Simulation summary

[hybrid DFT (HSE06)] Er3InN in Pm-3m: theoretical band gap = 0.0 eV